## amorphous HfO2 bearing 6.7 fluorine atoms per square nanometer, Hf atom (bonded to 4 N, and to F of the surface) of intact adsorbed Hf(NMe2)4, coverage 0.84 per nm²
PBEsol ΔSCF on r²SCAN+rVV10 geometries results
remark: its lab check passed, but had no case like this; one small patch, and a learned potential made the glass; the surface is metastable, as it has a lower form; its calibration, in a metal, may not carry over; less sure for a transition metal in a compound
Hf 4f7/2 binding energy (referenced to the vacuum level of the adsorbate-free surface, calibrated to one measured line): 21.31 eV